First-principles data

o-HfO2 (space group Pca21, No. 29), Sr-Ta pair (SrHf–TaHf), charge 0, spin 1/2, about C1 symmetry, nucleus: Ta with 7 O at 1.85 to 2.27 Å, part of the defect, 3.71 Å from the atom with the most spin; r2SCAN on HSE06 geometries (remark: this charge is never the stable one; the electron may be partly the host's own); ∫(ρ↑ − ρ↓) dV over the atom's Voronoi cell: 0.000 electrons
wurtzite GaN (space group P63mc), Be on Ga's site next to Mn on Ga's site, charge +1, spin 1, about Cs symmetry, nucleus: Mn with 4 N at 1.72 to 1.84 Å, part of the defect and with the most spin; PBEsol on HSE06 geometries (remark: transition-metal guests' couplings missed their lab check; the orbital term is left out, and may be large); isotropic ⁵⁵Mn HFC a_iso: -85.0 MHz; dipolar part T of the ⁵⁵Mn hyperfine interaction (A∥ = a_iso + 2T): -25.1 MHz
Si dopant on the Ga sublattice at the (11-20)-plane 180° domain wall in wurtzite GaN, armchair inversion domain boundary, defect charge state +1, one defect per 114 Å² of wall area, wall kept planar as it moves; r2SCAN+rVV10 (remark: not checked against measurements; uncorrected for its images' field, which can attract the wall); E_a for the wall step through the defect, easier direction: 2.807 eV; activation energy of the single wall step that crosses the defect, taken in the harder direction: 2.807 eV; largest overall uphill energy for the domain wall to get past the defect, easier of the two directions: 2.807 eV; overall barrier to wall passage through the defect, higher-barrier direction: 2.807 eV
H/Ge(100)-(2×1) with H-Ge-Ge-H dimers, etch step F2(g) → F (on a further Ge) + F (on the site's neighbour H), with the surface's Ge-H (the named bond) parted, which frees HF (the first reaction of F2 near the Ge-H end group's bond of (*Ge)2(*GeH)GeH), 1.28 nm² surface cell; r2SCAN+rVV10 (remark: its k-points omit Γ, so the gap may be too wide); slab HOMO energy vs. vacuum before the reaction step: -4.92 eV; vacuum-aligned LUMO level of the starting slab: -3.54 eV
gas-phase abstraction Si(CH3)3(N(CH3)2) + CF3 → Si(CH2)(CH3)2(N(CH3)2) + CHF3; r2SCAN-D4//ωB97X-D3(BJ) (remark: the same calculation in ωB97M-V missed its lab check on activation energies); ΔH‡ (298 K, doublet path, vs. separated reactants): 14.8 kJ mol⁻¹
Ga-Zn-O in the amorphous phase (Ga:Zn at. ratio 2:1), Ga atom (bonded to 4 O; 2.96 Å from the defect) at interstitial H (charge -1; as a hydroxyl; nearest metals Ga at 2.4 Å, Zn at 2.7 Å, Ga at 2.8 Å, Ga at 3.0 Å and Ga at 3.0 Å); r2SCAN meta-GGA (remark: such values missed their lab check; a learned potential made the glass; metals trap two of the electrons); ⁷¹Ga C_Q: 11.0 MHz; asymmetry parameter η of the electric field gradient tensor: 0.88
amorphous oxide with a metal composition of In:Ga:Zn = 1:4:1, O atom (bonded to 2 In and 1 Ga at 1.85 to 2.17 Å), pristine structure from quench run 6; r2SCAN with semicore states (remark: such values missed their lab check; a learned potential made the glass); ¹⁷O quadrupolar coupling constant C_Q: 5.07 MHz
amorphous In2O3, O atom (bonded to 4 In; 3.54 Å from the defect) at an O vacancy (charge 0; the missing O was bonded to 3 In; nearest metals In at 1.8 Å, In at 2.0 Å, In at 2.6 Å, In at 3.5 Å and In at 3.8 Å); LAK on r2SCAN geometries (remark: such values missed their lab check; a learned potential made the glass; the structure isn't a minimum in HSE06); ¹⁷O quadrupolar coupling constant C_Q: 2.34 MHz
Si(111) surface with each topmost Si atom capped by one CH3, surface C atom (bonded to 3 H, and to C of the adsorbate; 2.5 Å above the adsorbate-free surface's top heavy atom) beside reacted C2H4 (turned into C3H7 (with CH3 from the slab, on Si)), θ = 0.87 nm⁻²; r2SCAN+rVV10 (remark: other products may be lower); r(C-H): 1.09 Å; d(C–C) to the adsorbate: 1.52 Å
LaF3(0001), ligand transfer F* + SiBr(CH3)3 → Br* + SiF(CH3)3, which hands Br to a top La atom (originally bonded to 9 F), 1.33 nm² cell; r2SCAN+rVV10 (remark: this method missed its lab check on barriers); E(TS) − E(adsorbed state): 0.70 eV; ΔE_TS (relative to the separated reactants): 0.06 eV; reverse barrier height referenced to the adsorbed products: 0.43 eV
β-Si3N4(10-10) with 4.5 NH2 and 4.5 NH per nm², after adsorbing 6.0 HCl per nm², 1.32 nm² cell; RPBE//r2SCAN+rVV10; ΔE_vac vs. the unmodified surface (referenced to the potential deep in the slab): 1.16 eV
4H-SiC, P-vacancy pair (PSi–VSi), Si_h–Si_k site pair, M(q = -2) = 1 μ_B, M(q = -3) = 0 μ_B; HSE06 hybrid DFT (remark: the carrier changes its orbital on the way; such barriers missed their lab check, and real ones can be far lower); classical thermal barrier for electron capture from the 1D configuration-coordinate model, starting charge state -2: 0.00 eV; nonradiative electron capture barrier in the Marcus approximation, charge state -2 before capture: 0.00 eV
monoclinic ZrO2 (space group P21/c), Hf on Zr's site next to Si on Zr's site, charge 0, C1 symmetry, local vibrational mode: the 3rd highest of 3; RPBE at r2SCAN's lattice (remark: its lab check passed, but had no case like this; the structure may be metastable in r2SCAN; may lie within the host's longitudinal optical band); harmonic vibrational wavenumber: 799 cm-1
aqueous redox couple [SbOF3(OH)2]²⁻/[SbF3(OH)2]²⁻, written as [SbOF3(OH)2]²⁻ + 2 H⁺ + 2 e⁻ ⇌ [SbF3(OH)2]²⁻ + H2O; ωB97M-V/SMD//B3LYP-D4 with 12 explicit outer waters (remark: the method's mean absolute error on like measurements is 0.19 V; a structure keeps a stray imaginary mode); E° vs SHE: 0.58 V
β-Ga2O3 (space group C2/m, No. 12), Al-Ca pair (AlGa–CaGa), charge 0, spin 1/2, on the Ga site with 6 O at a mean 2.00 Å and the Ga site with 6 O at a mean 2.00 Å, about C1 symmetry, nucleus: Ga with 4 O at 1.81 to 1.92 Å, 1.92 Å from the atom with the most spin; PBEsol on HSE06 geometries (remark: the isotropic part lacks core polarization); isotropic hf interaction constant a of ⁶⁹Ga: -51.9 MHz; anisotropic part (A∥ − a_iso)/2 of the ⁶⁹Ga hyperfine interaction: 1.56 MHz
hydroxylated α-cristobalite SiO2(101) (single silanols, 4.9 OH/nm²), band of the Mo-O stretch of O bonded to Mo and Si (mixed with the Si-O stretch of O bonded to Mo and Si; one mode per cell) at the reacting site before the step O-MoCl4* + AlEt3 → O-MoEtCl3* + AlEt2Cl (earlier: MoCl5 binds at O-H and loses Cl as HCl), cell area 1.6 nm²; rev-vdW-DF2 (remark: not checked against measurements); IR intensity per cell with the field normal to the surface: 350 km/mol
Si vacancy with added H near the interface of pseudomorphic Si0.75Ge0.25 on Si(001), depth in Si0.75Ge0.25 = 3.4 Å, relative to interface 1; TASK (remark: one site in one model; shallow levels aren't counted); most stable defect charge state with the Fermi energy at the valence-band maximum of Si0.75Ge0.25: 0.00 e; charge state with the lowest formation energy for E_F at the CBM of Si0.75Ge0.25: -1 e
In-Ga-O in the amorphous phase (In:Ga at. ratio 3:1), O atom (bonded to 1 In and 2 Ga; 3.41 Å from the defect) at two interstitial H from a split H2 (charge 0; as one H on metal and a hydroxyl; the metals nearest to either H are In at 1.9 Å, In at 2.4 Å, Ga at 2.4 Å, In at 2.5 Å and In at 2.9 Å); r2SCAN meta-GGA (remark: such values missed their lab check; a learned potential made the glass); ¹⁷O quadrupolar coupling constant C_Q: 4.81 MHz; asymmetry parameter η of the electric field gradient tensor: 0.75
As vacancy in the interfacial region of pseudomorphic Al0.25Ga0.75As on GaAs(001), 6.4 Å into the GaAs from interface 1, at a site bonded to 4 Ga, Fermi level at the VBM of GaAs, against grey As; HISS (remark: one site in one model; not checked against measurements); formation energy, charge state +3: 2.99 eV; formation energy, charge state +2: 3.27 eV; formation energy, charge state +1: 3.34 eV; formation energy, charge state 0: 4.34 eV; formation energy, charge state -1: 5.26 eV
bond-breaking step MoOCl3* → MoOCl2* + chlorine adatom on molybdenum (110) with a preadsorbed CO density of 10.7 nm⁻², surface cell area 1.12 nm²; RPBE//rev-vdW-DF2 (remark: an adsorbed state may be short-lived; it may split as it lands; the saddle has no imaginary mode on a rigid slab; the reactant is unbound in this method, so this means little; the top lies below the separated reactants or products); reaction barrier measured from the adsorbed reactant: -0.02 eV
F on O's site in amorphous Ga-Zn oxide (Ga:Zn = 5:1), at an O site originally bonded to Ga at 1.85 Å, Ga at 1.85 Å, Ga at 1.89 Å; HSE06 hybrid DFT (remark: a learned potential made the glass; not checked against measurements; one site in one model; one of its charges may have a lower form; the ion has left its site, so it's more like an interstitial near a neutral vacancy; it settled at another place or with other bonds); (+/-) level's depth below the conduction band minimum: 0.14 eV
rock salt AlN with Ga on 8.33% of the cation sites and La on 8.33% of the cation sites, stress-free, one quasi-random Al40Ga4La4N48 cell; DFT (PBEsol) (remark: the same calculation in HSE06 missed its lab check); computed energy band gap (counting any defect levels): 2.74 eV
VC (space group Fm-3m), O trapped at a vacancy of V; r2SCAN meta-GGA (remark: not checked against measurements; run without spin, though r2SCAN would give the crystal moments; the lone vacancy reconstructs, with host C displaced off the lattice sites); base-10 logarithm of the number of vacancies per host atom needed to bind half of the oxygen atoms at 100 °C: -48.9; base-10 logarithm of the number of vacancies per host atom needed to bind half of the oxygen atoms at 400 °C: -26.8; base-10 logarithm of the number of vacancies per host atom needed to bind half of the oxygen atoms at 800 °C: -16.5
rearranged form of amorphous Al2O3 with OH, then modified (OH replaced by F: 3.6 per nm²), recoil ejection of AlF from the surface, kick along the outward normal to the group AlF as a whole with ligands that it shared with its neighbours, which has 4 Al-O and 1 F-Al bonds to the surface and whose Al lies 2.39 Å below the highest atom, 1.11 nm² cell at 0 K; RPBE on r2SCAN geometries (remark: not checked against measurements; a learned potential made the glass); frozen-geometry removal energy E_rem of neutral AlF: 11.30 eV
In on Al's site near the interface of amorphous Al2O3 on amorphous InGa3Zn2O8, 5.2 Å into the amorphous Al2O3 from interface 1, at a site bonded to 6 O, Fermi level at the VBM of amorphous InGa3Zn2O8, against tetragonal In and fcc Al; HISS (remark: one site in one model; a hybrid's energy for a metal is a doubtful reference; not checked against measurements); formation energy, charge state 0: 4.88 eV
ZnInGaO4 (space group R3m, No. 160), B interstitial defect (B_i), ordered host, 1×10²⁰ defects per cm³ in charge state +3, at 300 K, within the RTA, excluding free-carrier scattering; HSE06 (partly with r2SCAN force constants) + T-matrix and Boltzmann transport (remark: the same calculation in r2SCAN missed its lab check on dopants that give free carriers; the defect's scattering is probably a little low; the real, disordered material conducts heat much less well); phonon frequency at 50% cumulative lattice thermal conductivity: 1.2 THz; phonon mean free path at 50% cumulative thermal conductivity: 290 nm
wurtzite GaN alloyed with Sr and Sn at 8.33% and 8.33% of the cation sites, respectively, zero pressure, one Ga40Sr4Sn4N48 SQS; DFT (PBEsol) (remark: not checked against measurements); piezoelectric coupling coefficient k_t^2: 1.7 %
α-PbO2-type (TiO2)_16 cell with In occupying 1 and P occupying 1 of the Ti positions, energetically preferred among sampled configurations, mechanically free, P1 structure; r2SCAN+rVV10 (remark: not checked against measurements; the α-PbO2-type cell's phonons weren't tested); smallest unit-cell parameter: 4.545 Å; length of the intermediate cell axis: 4.873 Å; maximum lattice parameter: 5.587 Å; V_cell/Z: 30.93 Å^3; max. displacement from ideal site: 0.60 Å
amorphous Mo45N30O25, melt-quenched; DFT (PBEsol) (remark: a learned potential made the glass); DOS at E_F: 0.42 states/(eV atom)
amorphous In-Ga oxide (In:Ga = 1:5), Ga atom (neighbours O at 1.86, 1.91, 1.93 and 1.98 Å; H at 1.80 Å; nearest metal Ga at 2.74 Å; 1.8 Å from the defect) at an O vacancy holding two H (charge +2; as one H on metal and a hydroxyl; the missing O was bonded to 1 In and 2 Ga; nearest metals Ga at 1.8 Å, Ga at 1.9 Å, In at 2.3 Å, Ga at 3.1 Å and Ga at 3.3 Å); HSE06 ΔSCF on r2SCAN geometries (remark: not checked against measurements; a learned potential made the glass; without the cell's charged background, about 0.2 eV higher per unit of positive charge); core-electron binding energy shift ΔCEBE of Ga 2p from the Ga mean in the defect-free film: 0.37 eV
near-interface arsenic vacancy in the Al2O3/Ga-terminated GaAs(001) stack, 4.7 Å into the GaAs from interface 1, the upper cation-terminated (001) face of GaAs against Al2O3, at a site bonded to 4 Ga, Fermi level at the VBM of GaAs, against grey As; r2SCAN meta-GGA (remark: one site in one model; not checked against measurements); formation energy, charge state +2: 3.71 eV; formation energy, charge state +1: 3.25 eV; formation energy, charge state 0: 3.70 eV; formation energy, charge state -1: 4.15 eV
rutile SnO2, N-Zn pair (NO–ZnSn), charge +2, spin 1/2, about C1 symmetry, nucleus: N with 2 O at 1.35 to 1.36 Å and 1 Zn at 2.17 Å, part of the defect and with the most spin; HSE06 hybrid DFT; smallest-magnitude principal value of the ¹⁴N hyperfine tensor: 0.64 MHz; nitrogen-14 hyperfine interaction tensor eigenvalue with the middle absolute value: -1.27 MHz; ¹⁴N HFC tensor principal value of greatest magnitude: 117 MHz; core-polarization correction to the ¹⁴N Fermi-contact hyperfine coupling: -38.5 MHz